Simulation summary

According to DLPNO-CCSD(T)/CBS//B3LYP-D4 plus ωB97M-V/SMD solvation with no outer waters and a literature proton hydration energy, the dissociation step [Ru(NO3)(H2O)5]⁺ = [Ru(NO3)(OH)(H2O)4] + H⁺ (aqueous) (ligand, in any protonation state: nitrate) (remark: the same calculation in ωB97M-V/SMD missed its lab check; the method's mean absolute error on like measurements is 4.4 log units) has a negative base-10 logarithm of the acid dissociation constant at 25 °C of 13.0. At the scalar-relativistic LDA level, an isolated system of one neutral lithium atom and one neutral silver atom (lowest state found, referenced to the free atoms) (remark: not checked against measurements) shows an energy relative to the separated atoms at R = 1.4 Å of 2.952 eV, an energy relative to the separated atoms at R = 1.5 Å of 1.212 eV, an energy relative to the separated atoms at R = 1.6 Å of 0.014 eV, an energy relative to the separated atoms at R = 1.8 Å of -1.396 eV and an energy relative to the separated atoms at R = 2 Å of -2.046 eV. According to r2SCAN, F at an interstitial site in amorphous In-Ga-Zn oxide (In:Ga:Zn = 1:3:2 at. ratio) (fluoride site at q = -1, bond lengths F–Ga 1.93 Å and F–Zn 2.34 Å, E_F at the CBM, referenced to ½F2) (remark: a learned potential made the glass; not checked against measurements; one site in one model) has a formation energy in charge state -1 of -3.60 eV. According to r2SCAN on HSE06 geometries, nitrogen at an interstitial site (N_i) in sapphire (Al2O3) (charge 0, spin 1/2, about C1 symmetry, nucleus: O with 1 N at 1.31 Å and 1 Al at 1.72 Å, 1.31 Å from the atom with the most spin) has a nuclear quadrupole coupling constant of ¹⁷O of 11.0 MHz and an atomic spin population (Voronoi partitioning) of 0.361 electrons. At the HSE06 on r2SCAN geometries level, a Zn atom (bonded to 5 O at 1.94 to 2.19 Å) in amorphous InGaZnO4 (cooled at 270 K/ps) (defect-free, quenched sample 8) (remark: such values missed their lab check; a learned potential made the glass) shows a ⁶⁷Zn quadrupole coupling constant (C_Q) of -23.7 MHz. According to HISS, interstitial O in amorphous In-Ga-Zn oxide (In:Ga:Zn = 3:2:1) (at a site where it rests at charge 0 as a peroxide ion, with O bonded to In at 2.35 Å, In at 2.38 Å, In at 2.44 Å, and O bonded to In at 2.13 Å, In at 2.17 Å, In at 2.43 Å) (remark: a learned potential made the glass; not checked against measurements, and a related check on crystals missed; one site in one model) has a (2-/0) charge transition level below the CBM of 1.55 eV and a (2-/0) charge transition level above the VBM of 1.80 eV. At the r2SCAN level, an O atom (bonded to 2 In and 1 Ga at 1.85 to 2.21 Å) in amorphous In-Ga-O with In:Ga = 3:1 (defect-free quenched configuration #4) (remark: such values missed their lab check; a learned potential made the glass) shows a ¹⁷O quadrupolar coupling constant C_Q of 4.89 MHz and an EFG asymmetry parameter η of 0.84. According to RPBE on rescaled rev-vdW-DF2 geometries, a γ-TiAl(110) slab with one F-for-Al substitution in the top atomic layer of its Al-terminated surface (Miller indices refer to the four-atom cell, F relaxes away from the lattice site) (remark: the same calculation in rev-vdW-DF2 missed its lab check on pure metals) has a substitution energy ΔE_sub (F source: HF gas minus 0.5 H2, Al sink: solid Al) of -0.14 eV and a segregation energy E_seg with respect to the same type of site at a depth of 5.5 Å (negative if this site is favoured) of -2.17 eV. At the r2SCAN+rVV10 level, Sc-doped monoclinic ZrO2 (P21/c) with Sc on 6.25% of cation sites and charge-compensating vacancies on 1.56% of O sites (σ = 0, single SQS configuration, Zr30Sc2O63) (remark: not checked against measurements) shows an average high-frequency dielectric constant ε_∞ of 4.83. According to HSE06 on r2SCAN geometries, an O atom (bonded to 2 In and 2 Zn; 3.74 Å from the defect) at an O vacancy (charge 0; the missing O was bonded to 3 In; nearest metals In at 1.7 Å, In at 1.9 Å, In at 2.3 Å, In at 3.1 Å and Ga at 3.3 Å) in a-InGaZnO (In:Ga:Zn = 2:1:1) (remark: such values missed their lab check; a learned potential made the glass) has a ¹⁷O quadrupolar coupling constant C_Q of 1.00 MHz. At the one-shot HSE06 on r2SCAN+rVV10 orbitals and geometries level, a free-standing (110) film of 5 cation layers cut from zinc blende (F-43m) AlN (pristine surface, indexed using lattice parameters 4.4, 4.4 and 4.4 Å) (remark: not checked against measurements; the k-mesh can miss a band edge) shows an energy from the valence band maximum to the vacuum level (average of both surfaces) of 6.27 eV, an electron affinity averaged over both surfaces of 2.73 eV and a computed band gap (counting any surface states) of 3.5 eV. According to r2SCAN+rVV10, the reaction Si3H8(g) → SiH(SiH3)2* + H* (dissociative adsorption) at the two atoms of the upper terrace's last dimer (bare Si and bare Si) on bare Si(001)-(2×1) surface with rebonded SB steps (surface cell area 4.73 nm²) (remark: the steps were kept buckled, though a level form with spins is lower in some methods) has a Si-Si bond length of the newly formed bond in the product of 2.35 Å and a new H-Si bond length in the product of 1.49 Å. According to PBE0-D3(BJ), the gas-phase reaction W(NEt2)6 + H2O → W(NEt2)5(OH) + HNEt2 (remark: not checked against measurements) has a ΔrH(298 K) of -73.0 kJ/mol and a reaction entropy at a temperature of 298 K and a pressure of 1 bar of 67 J/(mol K). According to rev-vdW-DF2, an antiparallel HfSe2/ZrSe2 heterobilayer with AbC AcB stacking (HfSe2 on top) (stacking listed bottom to top, anions in uppercase, layers strained to a common in-plane lattice constant) (remark: not checked against measurements) has an electrostatic potential jump from the vacuum below to the vacuum above of 120.8 mV, an interlayer shear mode of rigid layers of 13.1 cm^-1 and a layer-breathing phonon frequency with the layers treated as rigid of 29.9 cm^-1. According to harmonic transition-state theory on rev-vdW-DF2, the CFC(O)CCO* fragmentation step giving CFCO* + CCO* on an Cu(111) slab (remark: this method missed its lab check on barriers) has a log10 of the forward rate coefficient in s⁻¹ at 200 °C of 7.2, a log10 of the forward rate coefficient in s⁻¹ at 300 °C of 8.3, a log10 of the forward rate coefficient in s⁻¹ at 400 °C of 9.0 and a log10 of the reverse rate constant in s⁻¹ at 300 °C, per site at unit coverages of 8.4. According to PBEsol on HSE06 geometries, the model's only O atom bonded to four Hf in the amorphous Hf0.5Zr0.5O2 in a stack of a-Hf0.5Zr0.5O2/a-SiO2 stack (remark: atoms' shifts narrowly missed their lab check; one small model of the interface) has an oxygen 1s core-level binding-energy shift (initial state) from the average over the amorphous Hf0.5Zr0.5O2 interior of -0.07 eV.